{"formula": "sulvanite-type Cu3TaSe4", "case": "neutral Cu-on-Ta antisite defect (Cu_Ta), 32 atoms per supercell", "xc": "r2SCAN+rVV10", "net spin magnetic moment per cell [μ_B]": 2, "highest spin moment of any atom [μ_B]": 0.253}
{"formula": "K2TaNbO6", "sg": "No. 38", "case": "neutral missing O atom (v_O) (site 3 of 5), 30 atoms per supercell", "xc": "r²SCAN", "remark": "doubtful: the moment doesn't fit the electron count, so bands are partly filled on this k-mesh", "net spin magnetic moment per cell [μ_B]": 1.259, "highest spin moment of any atom [μ_B]": 0.205}
{"formula": "Ba2AlTaO6", "sg": "No. 225", "case": "substitutional Zn impurity at the Al site (Zn_Al), 1 out of 4", "xc": "GGA-PBEsol", "remark": "doubtful", "net spin magnetic moment per cell [μ_B]": 0.994}
{"formula": "Ba2SrTi3O9", "sg": "No. 25", "case": "neutral missing O atom (v_O) (site 5 of 6), 30 atoms per supercell", "xc": "GGA-PBE", "remark": "doubtful: the moment doesn't fit the electron count, so bands are partly filled on this k-mesh", "net spin magnetic moment per cell [μ_B]": 1.433, "highest spin moment of any atom [μ_B]": 0.184}
{"formula": "3C-GaP", "case": "neutral missing P atom (v_P), 32 atoms per supercell", "xc": "HSE", "remark": "doubtful", "net spin magnetic moment per cell [μ_B]": 0.500, "highest spin moment of any atom [μ_B]": 0.026}
{"formula": "Sc5Al3N8", "sg": "Cmm2", "case": "neutral Al vacancy (site 1 of 2), 32-atom cell", "xc": "LAK", "remark": "doubtful: the moment doesn't fit the electron count, so bands are partly filled on this k-mesh", "net spin magnetic moment per cell [μ_B]": 1.939, "highest spin moment of any atom [μ_B]": 0.225}
{"formula": "α-cristobalite SiO2", "case": "substitutional Ga impurity at the Si site (Ga_Si), doped with 25% gallium", "xc": "GGA-PBEsol", "remark": "doubtful", "net spin magnetic moment per cell [μ_B]": 0.001, "highest spin moment of any atom [μ_B]": 0.001}
{"formula": "wurtzite MgTe", "case": "neutral Li interstitial (Li_i), 36 atoms per supercell", "xc": "GGA-PBE", "remark": "doubtful", "net spin magnetic moment per cell [μ_B]": 0.499, "highest spin moment of any atom [μ_B]": 0.016}
{"formula": "TiO2", "sg": "No. 62", "case": "substitutional Sc impurity at the Ti site (Sc_Ti), 1 out of 8", "xc": "GGA-PBEsol", "net spin magnetic moment per cell [μ_B]": 1, "highest spin moment of any atom [μ_B]": 0.104}
{"formula": "WMoO6", "sg": "P4mm", "case": "V substituting for W, 1 in 4", "xc": "vdW-DF-C09", "remark": "doubtful: the cell's symmetry or starting geometry may have kept it from a lower structure", "net spin magnetic moment per cell [μ_B]": 0.105, "highest spin moment of any atom [μ_B]": 0.010}
{"formula": "GeSiS4", "sg": "I-4", "case": "Cl substituting for S, 1 in 20", "xc": "GGA-PBEsol", "net spin magnetic moment per cell [μ_B]": 1, "highest spin moment of any atom [μ_B]": 0.166}
{"formula": "KNaSe", "sg": "No. 216", "case": "substitutional Sr impurity at the K site (Sr_K), doped with 25% strontium", "xc": "RPBE", "remark": "doubtful", "net spin magnetic moment per cell [μ_B]": 0.481, "highest spin moment of any atom [μ_B]": 0.145}
{"formula": "β-Ge3N4", "sg": "P63/m", "case": "neutral Ge vacancy, 28-atom cell", "xc": "LDA", "net spin magnetic moment per cell [μ_B]": 4, "highest spin moment of any atom [μ_B]": 0.817}
{"formula": "Ga4Se3S", "sg": "P3m1", "case": "Br substituting for Se (site 2 of 3), 1 in 12", "xc": "PBE+D3(BJ)", "remark": "doubtful: the moment doesn't fit the electron count, so bands are partly filled on this k-mesh", "net spin magnetic moment per cell [μ_B]": 0.556, "highest spin moment of any atom [μ_B]": 0.029}
{"formula": "Li3AsO4", "sg": "Pmn21", "case": "N substituting for O (site 3 of 3), 1 in 16", "xc": "GGA-PBEsol", "net spin magnetic moment per cell [μ_B]": 1, "highest spin moment of any atom [μ_B]": 0.537}
{"formula": "HfZrO4", "sg": "No. 115", "case": "substitutional Sb impurity at the Zr site (Sb_Zr), 1 out of 4", "xc": "r²SCAN", "net spin magnetic moment per cell [μ_B]": 1, "highest spin moment of any atom [μ_B]": 0.259}
{"formula": "Ge2TiSiN4O2", "sg": "No. 1", "case": "substitutional C impurity at the N site (C_N) (site 2 of 4), doped with 25% carbon", "xc": "LAK", "net spin magnetic moment per cell [μ_B]": 1, "highest spin moment of any atom [μ_B]": 0.393}
{"formula": "α-Ga2O3", "case": "substitutional Cd impurity at the Ga site (Cd_Ga), doped with 25% cadmium", "xc": "GGA-PBE", "net spin magnetic moment per cell [μ_B]": 1, "highest spin moment of any atom [μ_B]": 0.163}
{"formula": "MgRh2O4", "sg": "No. 141", "case": "substitutional Ru impurity at the Rh site (Ru_Rh), 1 out of 8", "xc": "r²SCAN", "net spin magnetic moment per cell [μ_B]": 0.999, "highest spin moment of any atom [μ_B]": 0.832}
{"formula": "In5GaAs5Sb", "sg": "No. 156", "case": "neutral missing In atom (v_In) (site 1 of 5), 48 atoms per supercell", "xc": "PBE+D3(BJ)", "remark": "doubtful: the moment doesn't fit the electron count, so bands are partly filled on this k-mesh", "net spin magnetic moment per cell [μ_B]": 0.739, "highest spin moment of any atom [μ_B]": 0.052}
{"formula": "RuCuAl4", "sg": "P4/nmm", "case": "Mn substituting for Ru, 1 in 4", "xc": "AM05", "remark": "doubtful", "net spin magnetic moment per cell [μ_B]": 2.724}
{"formula": "In4AlP3As2", "sg": "No. 8", "case": "neutral In-on-As antisite defect (In_As) (site 2 of 2), 30 atoms per supercell", "xc": "LDA", "remark": "doubtful: the moment doesn't fit the electron count, so bands are partly filled on this k-mesh", "net spin magnetic moment per cell [μ_B]": 0.667, "highest spin moment of any atom [μ_B]": 0.166}
{"formula": "RuCo6", "sg": "No. 12", "case": "substitutional Al impurity at the Co site (Al_Co) (next to 10 Co and 2 Ru), doped with 16.7% aluminum", "xc": "GGA-PBEsol", "remark": "doubtful", "net spin magnetic moment per cell [μ_B]": 5.613}
{"formula": "Sr2Co2O5", "sg": "No. 123", "case": "neutral missing Co atom (v_Co) (14-fold site), 36 atoms per supercell", "xc": "SCAN", "net spin magnetic moment per cell [μ_B]": 20.12, "highest spin moment of any atom [μ_B]": 2.605}
{"formula": "Sc2InAlO6", "sg": "No. 146", "case": "substitutional Pb impurity at the Al site (Pb_Al), 1 out of 4", "xc": "LDA", "net spin magnetic moment per cell [μ_B]": 1, "highest spin moment of any atom [μ_B]": 0.418}
{"formula": "In4Sb3As", "sg": "No. 215", "case": "neutral As-on-In antisite defect (As_In), 32 atoms per supercell", "xc": "HSE", "remark": "doubtful", "net spin magnetic moment per cell [μ_B]": 0.000}
{"formula": "Ba2H3NO6", "sg": "No. 189", "case": "substitutional K impurity at the Ba site (K_Ba), 1 out of 4", "xc": "LDA", "net spin magnetic moment per cell [μ_B]": 1, "highest spin moment of any atom [μ_B]": 0.055}
{"formula": "Ga2AlAs2Sb", "sg": "No. 156", "case": "substitutional Fe impurity at the Ga site (Fe_Ga) (next to 1 As and 3 Sb), 1 out of 8", "xc": "GGA-PBE", "remark": "doubtful: the moment doesn't fit the electron count, so bands are partly filled on this k-mesh", "net spin magnetic moment per cell [μ_B]": 3.222, "highest spin moment of any atom [μ_B]": 2.614}
{"formula": "Cs2Se", "sg": "No. 62", "case": "neutral missing Cs atom (v_Cs) (4-fold site), 24 atoms per supercell", "xc": "PBEsol+D3", "remark": "doubtful", "net spin magnetic moment per cell [μ_B]": 0.494, "highest spin moment of any atom [μ_B]": 0.153}
{"formula": "YSc3AlN5", "sg": "Cm", "case": "neutral Sc vacancy (site 1 of 3), 50-atom cell", "xc": "r²SCAN", "remark": "doubtful: the moment doesn't fit the electron count, so bands are partly filled on this k-mesh", "net spin magnetic moment per cell [μ_B]": 1.879, "highest spin moment of any atom [μ_B]": 0.590}
{"formula": "zinc-blende GaAs", "sg": "No. 216", "case": "neutral interstitial As (As_i), 32 atoms per supercell", "xc": "PBE+D3(BJ)", "remark": "doubtful: the moment doesn't fit the electron count, so bands are partly filled on this k-mesh", "net spin magnetic moment per cell [μ_B]": 0.878, "highest spin moment of any atom [μ_B]": 0.128}
{"formula": "Li2CuVS4", "sg": "No. 111", "case": "substitutional Ti impurity at the vanadium site (Ti_V), 1 out of 4", "xc": "GGA-PBEsol", "remark": "doubtful", "net spin magnetic moment per cell [μ_B]": 0.464, "highest spin moment of any atom [μ_B]": 0.062}